DFT results

- SbSnPS₆ (R3, No. 146): r²SCAN electron band mass 0.33 m_0